- trigonal Zn2NCl (P3m1, no. 156), +1% isotropic strain within the (0001) plane: PBE+D3(BJ) ε_⊥ (normal to the (0001) plane) -0.507 %
- rhombohedral WHfCSi (R3m, no. 160), +0.8% isotropic strain within the (0001) plane: r2SCAN meta-GGA ε_⊥ (normal to the (0001) plane) -0.835 %
- HfTiSi2C4 (P3m1), -1.5% biaxial strain in the (0001) plane: GGA-PBE ε_⊥ (normal to the (0001) plane) 0.796 %
- rhombohedral SnZn2GeO6 (R3, no. 146), -3% isotropic strain within the (0001) plane: GGA-PBE ε_⊥ (normal to the (0001) plane) 2.641 %
- 4H-SnSe2 (P63mc), -1.5% biaxial strain in the (0001) plane: PBE+D3(BJ) ε_⊥ (normal to the (0001) plane) 1.397 %
- trigonal Be3Cd3SSe5 (P3m1, no. 156), -4.5% isotropic strain within the (0001) plane: GGA-PBE ε_⊥ (normal to the (0001) plane) 2.360 %
- rhombohedral Al2GaYO6 (R32, no. 155), +1% isotropic strain within the (0001) plane: GGA-PBE ε_⊥ (normal to the (0001) plane) -0.698 %
- trigonal NbS2 (P-3m1, no. 164), +1% isotropic strain within the (0001) plane: PBE+D3(BJ) ε_⊥ (normal to the (0001) plane) -0.379 %
- hexagonal Co6WTa (P-6m2, no. 187), -0.75% isotropic strain within the (0001) plane: DFT-LDA ε_⊥ (normal to the (0001) plane) 0.494 %
- trigonal ordered WS0.25Se1.75 (P3m1, no. 156), +1.2% isotropic strain within the (0001) plane: PBE+D3(BJ) ε_⊥ (normal to the (0001) plane) -0.448 %
- rhombohedral AlGa3P3As (R3m, no. 160), +3% isotropic strain within the (0001) plane: GGA-PBEsol ε_⊥ (normal to the (0001) plane) -1.346 %
- trigonal MoWCSi (P3m1, no. 156), -2% isotropic strain within the (0001) plane: GGA-PBEsol ε_⊥ (normal to the (0001) plane) 1.486 %